First-principles data

triclinic GaB4AsP3Sb (P1)
functional: PET-OMAD-S (machine-learned potential)
bulk modulus: 127 GPa

monoclinic IrPTe (P21/c)
functional: SevenNet-l3i5 (machine-learned potential)
bulk modulus: 136 GPa

RhPd2In6 (P-3m1)
functional: PET-MAD-S 1.6 (machine-learned potential)
bulk modulus: 88 GPa

WRu2Al (P4/mmm)
functional: DFT-PBEsol
bulk modulus: 271 GPa